DFT results

* Fe/Pt(100), single adatom at a close-packed step: transition-state theory on r2SCAN+rVV10 (remark: this method missed its lab check on barriers; the prefactor is assumed, and may be tenfold off) per-path rate constant for interlayer exchange down the step at 25 °C 1.9 s⁻¹, per-path rate constant for interlayer exchange down the step at 100 °C 590 s⁻¹, per-path rate constant for interlayer exchange down the step at 250 °C 420000 s⁻¹, per-path rate constant for interlayer exchange down the step at 400 °C 1.6e+07 s⁻¹
* single Mg atom adsorbed at an A-type, square-microfaceted step of Pd(111): transition-state theory on PBEsol (remark: the same calculation in r2SCAN+rVV10 missed its lab check on barriers; the prefactor is assumed, and may be tenfold off) per-path rate constant for interlayer exchange down the step at 25 °C 2800 s⁻¹, per-path rate constant for interlayer exchange down the step at 100 °C 180000 s⁻¹, per-path rate constant for interlayer exchange down the step at 250 °C 2.1e+07 s⁻¹, per-path rate constant for interlayer exchange down the step at 400 °C 3e+08 s⁻¹
* isolated Zn(ads) at step B (triangular microfacet) of Ag(111): transition-state theory on RPBE with r2SCAN+rVV10's prefactor (remark: the same calculation in r2SCAN+rVV10 missed its lab check on barriers; the prefactor is assumed, and may be tenfold off) per-path rate constant for interlayer exchange down the step at 25 °C 2.5e+10 s⁻¹, per-path rate constant for interlayer exchange down the step at 100 °C 5.8e+10 s⁻¹
* single Au atom adsorbed at an A-type, square-microfaceted step of Mg(0001): transition-state theory on PBEsol with r2SCAN+rVV10's prefactor (remark: the same calculation in r2SCAN+rVV10 missed its lab check on barriers; the adatom is metastable, as it's lower once it enters or rearranges the surface; the prefactor is assumed, and may be tenfold off; only a scale, as the barrier is under 3 kT) per-path rate constant for interlayer exchange down the step at 25 °C 7.9e+11 s⁻¹, per-path rate constant for interlayer exchange down the step at 100 °C 8e+11 s⁻¹, per-path rate constant for interlayer exchange down the step at 250 °C 8.2e+11 s⁻¹, per-path rate constant for interlayer exchange down the step at 400 °C 8.2e+11 s⁻¹
* one adsorbed Al atom at a B-type step (triangular microfacet) of Al(111) with an alternating Al–Co step edge: transition-state theory on RPBE with PBEsol's prefactor (remark: the same calculation in r2SCAN+rVV10 missed its lab check on barriers; the adatom is metastable, as it's lower once it enters or rearranges the surface; the clean slab's structure differs between functionals; the added element's arrangement is assumed; the prefactor is assumed, and may be tenfold off; only a scale, as the barrier is under 3 kT) per-path rate constant for interlayer exchange down the step at 25 °C 2e+12 s⁻¹, per-path rate constant for interlayer exchange down the step at 100 °C 2.4e+12 s⁻¹, per-path rate constant for interlayer exchange down the step at 250 °C 3e+12 s⁻¹, per-path rate constant for interlayer exchange down the step at 400 °C 3.4e+12 s⁻¹